crystal & space group & theory & result \\
\hline
Ba2Pt3AuIn4 & No. 115 & r²SCAN & imaginary part of the interband dielectric function at 0.5 eV 63; imaginary part of the interband dielectric function at 0.75 eV 46; imaginary part of the interband dielectric function at 1 eV 29; imaginary part of the interband dielectric function at 1.25 eV 27; imaginary part of the interband dielectric function at 1.5 eV 26; imaginary part of the interband dielectric function at 2 eV 15 \\
Ni3Zn2P & No. 166 & r²SCAN & imaginary part of the interband dielectric function at 3 eV 12; imaginary part of the interband dielectric function at 5 eV 9.7 \\
TbSb2 & No. 64 & r2SCAN+rVV10 & imaginary part of the interband dielectric function at 3 eV 15; imaginary part of the interband dielectric function at 5 eV 10 \\
Nb6NiRu5 & C2/m & r²SCAN & imaginary part of the interband dielectric function at 0.5 eV 107; imaginary part of the interband dielectric function at 0.75 eV 60; imaginary part of the interband dielectric function at 1 eV 46; imaginary part of the interband dielectric function at 1.25 eV 42; imaginary part of the interband dielectric function at 1.5 eV 42; imaginary part of the interband dielectric function at 2 eV 37 \\
gamma-TiCu & P4/nmm & r²SCAN & imaginary part of the interband dielectric function at 0.5 eV 7.9; imaginary part of the interband dielectric function at 0.75 eV 14; imaginary part of the interband dielectric function at 1 eV 23; imaginary part of the interband dielectric function at 1.25 eV 31; imaginary part of the interband dielectric function at 1.5 eV 31; imaginary part of the interband dielectric function at 2 eV 32 \\
ZrV6P4 & No. 187 & r²SCAN & imaginary part of the interband dielectric function at 0.5 eV 52; imaginary part of the interband dielectric function at 0.75 eV 51; imaginary part of the interband dielectric function at 1 eV 55; imaginary part of the interband dielectric function at 1.25 eV 37; imaginary part of the interband dielectric function at 1.5 eV 28; imaginary part of the interband dielectric function at 2 eV 26 \\
Ca2Pt2Zn & No. 15 & r²SCAN & imaginary part of the interband dielectric function at 0.5 eV 60; imaginary part of the interband dielectric function at 0.75 eV 47; imaginary part of the interband dielectric function at 1 eV 30; imaginary part of the interband dielectric function at 1.25 eV 19; imaginary part of the interband dielectric function at 1.5 eV 15; imaginary part of the interband dielectric function at 2 eV 12 \\
TaSe3 & No. 11 & r2SCAN+rVV10 & imaginary part of the interband dielectric function at 3 eV 6.9; imaginary part of the interband dielectric function at 5 eV 11 \\
SrRh2As2 & P4/nmm & r²SCAN & imaginary part of the interband dielectric function at 3 eV 6.9; imaginary part of the interband dielectric function at 5 eV 7.3 \\
Sr3CaSn12 & P4/mmm & r²SCAN & imaginary part of the interband dielectric function at 0.5 eV 182; imaginary part of the interband dielectric function at 0.75 eV 122; imaginary part of the interband dielectric function at 1 eV 85; imaginary part of the interband dielectric function at 1.25 eV 48; imaginary part of the interband dielectric function at 1.5 eV 38; imaginary part of the interband dielectric function at 2 eV 18 \\
IrGe4 & No. 68 & r²SCAN & imaginary part of the interband dielectric function at 3 eV 23; imaginary part of the interband dielectric function at 5 eV 14 \\
Zr3Ru2Pd & No. 123 & r²SCAN & imaginary part of the interband dielectric function at 0.5 eV 58; imaginary part of the interband dielectric function at 0.75 eV 56; imaginary part of the interband dielectric function at 1 eV 41; imaginary part of the interband dielectric function at 1.25 eV 27; imaginary part of the interband dielectric function at 1.5 eV 25; imaginary part of the interband dielectric function at 2 eV 18 \\
MgAu2In2 & No. 59 & r²SCAN & imaginary part of the interband dielectric function at 0.5 eV 49; imaginary part of the interband dielectric function at 0.75 eV 37; imaginary part of the interband dielectric function at 1 eV 30; imaginary part of the interband dielectric function at 1.25 eV 26; imaginary part of the interband dielectric function at 1.5 eV 23; imaginary part of the interband dielectric function at 2 eV 17 \\
PuSe & No. 166 & r²SCAN & imaginary part of the interband dielectric function at 0.5 eV 39; imaginary part of the interband dielectric function at 0.75 eV 35; imaginary part of the interband dielectric function at 1 eV 33; imaginary part of the interband dielectric function at 1.25 eV 20; imaginary part of the interband dielectric function at 1.5 eV 12; imaginary part of the interband dielectric function at 2 eV 8.0 \\
In4I4Br & No. 12 & r2SCAN+rVV10 & imaginary part of the interband dielectric function at 3 eV 5.4; imaginary part of the interband dielectric function at 5 eV 6.6 \\
ZrMnAs2 & No. 129 & r²SCAN & imaginary part of the interband dielectric function at 0.5 eV 37; imaginary part of the interband dielectric function at 0.75 eV 43; imaginary part of the interband dielectric function at 1 eV 40; imaginary part of the interband dielectric function at 1.25 eV 30; imaginary part of the interband dielectric function at 1.5 eV 28; imaginary part of the interband dielectric function at 2 eV 19 \\
Rh2In3 & Immm & r²SCAN & imaginary part of the interband dielectric function at 3 eV 9.9; imaginary part of the interband dielectric function at 5 eV 12 \\
SrPtSbO6 & No. 149 & r²SCAN & imaginary part of the interband dielectric function at 3 eV 0.28; imaginary part of the interband dielectric function at 5 eV 4.7 \\
CaCu2Zn4 & No. 139 & r²SCAN & imaginary part of the interband dielectric function at 0.5 eV 89; imaginary part of the interband dielectric function at 0.75 eV 68; imaginary part of the interband dielectric function at 1 eV 45; imaginary part of the interband dielectric function at 1.25 eV 24; imaginary part of the interband dielectric function at 1.5 eV 16; imaginary part of the interband dielectric function at 2 eV 11 \\
Ta2RuPt & C2/m & r²SCAN & imaginary part of the interband dielectric function at 0.5 eV 76; imaginary part of the interband dielectric function at 0.75 eV 57; imaginary part of the interband dielectric function at 1 eV 43; imaginary part of the interband dielectric function at 1.25 eV 33; imaginary part of the interband dielectric function at 1.5 eV 30; imaginary part of the interband dielectric function at 2 eV 25 \\
LaMg8Ni4 & I4/mmm & r²SCAN & imaginary part of the interband dielectric function at 0.5 eV 139; imaginary part of the interband dielectric function at 0.75 eV 66; imaginary part of the interband dielectric function at 1 eV 34; imaginary part of the interband dielectric function at 1.25 eV 23; imaginary part of the interband dielectric function at 1.5 eV 18; imaginary part of the interband dielectric function at 2 eV 17 \\
MnAu3 & No. 123 & r²SCAN & imaginary part of the interband dielectric function at 0.5 eV 83; imaginary part of the interband dielectric function at 0.75 eV 38; imaginary part of the interband dielectric function at 1 eV 36; imaginary part of the interband dielectric function at 1.25 eV 31; imaginary part of the interband dielectric function at 1.5 eV 19; imaginary part of the interband dielectric function at 2 eV 13 \\
Y6RhAu5 & Immm & r²SCAN & imaginary part of the interband dielectric function at 0.5 eV 70; imaginary part of the interband dielectric function at 0.75 eV 31; imaginary part of the interband dielectric function at 1 eV 18; imaginary part of the interband dielectric function at 1.25 eV 10; imaginary part of the interband dielectric function at 1.5 eV 6.6; imaginary part of the interband dielectric function at 2 eV 5.3 \\
CrMn4Co3 & P4/mmm & r²SCAN & imaginary part of the interband dielectric function at 3 eV 22; imaginary part of the interband dielectric function at 5 eV 8.1 \\
Sc8RhIn3 & No. 186 & r²SCAN & imaginary part of the interband dielectric function at 3 eV 11; imaginary part of the interband dielectric function at 5 eV 7.5 \\
PtZnGe & No. 216 & r²SCAN & imaginary part of the interband dielectric function at 0.5 eV 17; imaginary part of the interband dielectric function at 0.75 eV 44; imaginary part of the interband dielectric function at 1 eV 27; imaginary part of the interband dielectric function at 1.25 eV 17; imaginary part of the interband dielectric function at 1.5 eV 9.0; imaginary part of the interband dielectric function at 2 eV 4.5 \\
Nb2Ge & No. 140 & r²SCAN & imaginary part of the interband dielectric function at 0.5 eV 79; imaginary part of the interband dielectric function at 0.75 eV 50; imaginary part of the interband dielectric function at 1 eV 32; imaginary part of the interband dielectric function at 1.25 eV 27; imaginary part of the interband dielectric function at 1.5 eV 29; imaginary part of the interband dielectric function at 2 eV 25 \\
MgPd2Ga2 & No. 127 & r²SCAN & imaginary part of the interband dielectric function at 0.5 eV 29; imaginary part of the interband dielectric function at 0.75 eV 35; imaginary part of the interband dielectric function at 1 eV 44; imaginary part of the interband dielectric function at 1.25 eV 33; imaginary part of the interband dielectric function at 1.5 eV 24; imaginary part of the interband dielectric function at 2 eV 17 \\
NiRhSn2 & No. 58 & r²SCAN & imaginary part of the interband dielectric function at 3 eV 9.8; imaginary part of the interband dielectric function at 5 eV 8.9 \\
LiTa3B8 & No. 191 & r²SCAN & imaginary part of the interband dielectric function at 0.5 eV 25; imaginary part of the interband dielectric function at 0.75 eV 30; imaginary part of the interband dielectric function at 1 eV 47; imaginary part of the interband dielectric function at 1.25 eV 29; imaginary part of the interband dielectric function at 1.5 eV 23; imaginary part of the interband dielectric function at 2 eV 15 \\
Ta2NbW & Fm-3m & r²SCAN & imaginary part of the interband dielectric function at 3 eV 17; imaginary part of the interband dielectric function at 5 eV 24 \\
Mg6RhAg5 & No. 71 & r²SCAN & imaginary part of the interband dielectric function at 0.5 eV 124; imaginary part of the interband dielectric function at 0.75 eV 47; imaginary part of the interband dielectric function at 1 eV 23; imaginary part of the interband dielectric function at 1.25 eV 13; imaginary part of the interband dielectric function at 1.5 eV 8.9; imaginary part of the interband dielectric function at 2 eV 10 \\